First-principles data

crystal & system & theory & remark & computed width of the largest electronic gap close to EF [eV] & computed occupied-unoccupied gap [eV] & M_tot per cell [Bohr magnetons] & maximum local spin moment [Bohr magnetons] \\
\hline
wurtzstannite CZTS & I(S) (site 3 of 3), 1-in-16 replacement & HSE06 & doubtful: the cell isn't fully relaxed & 0.433 & 0.433 & 1 & 0.166 \\